Computed values

MACE-MPA-0 (machine-learned potential) gives MgRh2O6 in P-31m a second-order elastic constant C<sub>44</sub> of 52.92 GPa, a Voigt-Reuss-Hill Poisson ratio ν<sub>VRH</sub> of 0.282, an isotropic aggregate V<sub>P</sub> of 5.981 km s⁻¹, a v<sub>t</sub> (polycrystal) of 3.297 km s⁻¹ and a Debye temperature derived from elastic moduli of 487.6 K.